Ca<sub>3</sub>Pd<sub>5</sub>In<sub>6</sub> (Pmmn, No. 59) by r²SCAN => average Bader volume per Ca atom 14.4 Å³, average Bader volume per Pd atom 24.4 Å³, average Bader volume per In atom 22.6 Å³